We ran r²SCAN on an In atom (with a share of the trapped electrons; neighbours O at 2.02, 2.09 and 2.29 Å; nearest metal Zn at 2.68 Å; 1.43 Å from the defect) at an O vacancy (charge 0; the missing O was bonded to 1 In and 3 Zn; nearest metals In at 1.4 Å, Zn at 1.7 Å, Zn at 2.1 Å, Zn at 2.4 Å and Ga at 3.7 Å) in amorphous InGaZnO4 quenched at 270 K/ps (remark: such values missed their lab check, which had only other elements; a learned potential made the glass) and found that its quadrupole coupling C_Q of ¹¹⁵In is -348 MHz and its field-gradient asymmetry η is 0.57.